Calculated properties

Compound & Symmetry & Case & Theory & Calculated band gap [eV] & observed \\
\hline
tetragonal iron & I4/mmm & biaxially strained by -1.2% in the (110) plane & r2SCAN & 0.00 & unstrained Fe (phase not stated): band gap = 0 eV (a metal, no gap) \\
elpasolite dipotassium sodium hexafluoroaluminate & - & - & HSE06@PBE & 9.40 & - \\